Calculations on cubic SrPbFeBiO6 [F-43m] (fixed SrPbFeNbO6 cell) with r2SCAN (remark: without LO-TO splitting) yield a highest-frequency Γ mode without LO–TO splitting of 714 cm^-1.